First-principles data

compound; symmetry; system; functional; result
VS2; -; sheet, on the lattice of NbS2; r²SCAN; magnetic moment 0.33 μB per atom
VOCl; Pmmn; -2.4% biaxial strain in the (001) plane; r²SCAN+D3(BJ); magnetic moment 0.67 μB per atom
GeSi2; P3m1; -; LAK; cell volume per atom 21.4 A^3/atom
Au2In2SnSb; P-4m2; -; PBE; calculated electronic band gap 0.00 eV